Simulation summary

| Crystal | Symmetry | Method | Electron band mass [mₑ] |
|---|---|---|---|
| Ca3Nb2O8 | C2/m | r²SCAN | 0.66 |